First-principles data

LuZrPSe (R3m); PET-MAD-S 1.6 (machine-learned potential); bulk modulus B: 101 GPa